Computed values

- Mn(PF6)2 (space group P-1): r2SCAN+U+rVV10 effective mass of electrons 24.00 m0